* TiCu3NaTe4 [P-43m]: r2SCAN+rVV10 calculated Eg^dir 1.59 eV, calculated Eg^SOC 1.22 eV
* rock-salt ZrN [Fm-3m]: r2SCAN real dielectric function ε1(633 nm) -14, ε2 at 633 nm 1.4
* PtCo8 [I4/mmm]: r2SCAN saturation magnetisation μ_0M_s 1.75 T, spin polarization of the density of states at the Fermi level -62 %
* Rh2YSi [Cmcm]: r2SCAN absorption cross section per particle volume (C_abs/V) for a small sphere immersed in water, 400 to 700 nm 16 μm²/μm³, absorption cross section per particle volume (C_abs/V) for a small sphere immersed in water, 700 to 1350 nm 4.3 μm²/μm³
* SnCoAs [Pmn2_1]: r2SCAN As 4s electron count per atom (filled states) 1.7, DOS-weighted average of E − EF over occupied As 4s states -10.94 eV, As 4p electron count per atom (filled states) 3.5, DOS-weighted average of E − EF over occupied As 4p states -3.37 eV
* Cd2Rb2Te2S [C2/m]: r2SCAN+rVV10 average Rb Bader charge 0.80 e, average Cd Bader charge 0.67 e, average Te Bader charge -0.88 e, average S Bader charge -1.19 e
* ordered Cs0.5Rb0.5NH2 [Pm]: r2SCAN+rVV10 average Cs Bader charge 0.80 e, average Rb Bader charge 0.83 e, average N Bader charge -1.33 e, average H Bader charge 0.26 e
* ThRb2Br2Cl4 [I4/mmm]: r2SCAN+rVV10 magnitude of e²qQ/h at the Th site 1045 MHz, Th NQR frequency ν_NQR (highest line) 314 MHz, principal EFG component Vzz at the Br site 0.99 ×10²¹ V/m², Br quadrupolar asymmetry parameter ηQ 0.00, magnitude of e²qQ/h at the Br site 7.35 MHz, Br NQR frequency ν_NQR (highest line) 3.68 MHz
* AuCaGe [Pnma]: r2SCAN real dielectric function ε1(633 nm) 7.8, ε2 at 633 nm 14
* LiEuF3 [Pm-3m]: r2SCAN energy above hull (E_hull) 36 meV atom⁻¹, E_coh 4.97 eV per atom, crystal density 6.43 g/cm³
* ErHo2Rb3O6 [C2/m]: r2SCAN a-axis hole effective mass 1.9 m_0, hole effective mass along b 1.9 m_0, mh* (⊥ ab plane) 3.5 m_0
* IrCuSrO5 [C2/c]: r2SCAN+U N(EF) with SOC 0.12 per eV per atom